Calculated properties

At the HSEsol level, 1T-SSeSn (ordered, space group P3m1, 50% unlike pairs) (remark: doubtful: it includes the strain energy of another functional's geometry) shows a total energy with respect to the P3m1 configuration with 20% unlike-atom pairs of 2.496 meV atom⁻¹. At the PBE level, ordered Mg0.25Cd0.25Zn0.5O in P3m1, No. 156 (ordered, space group P3m1, 40% unlike pairs) shows a total energy with respect to the P3m1 configuration with 20% unlike-atom pairs of -3.776 meV atom⁻¹.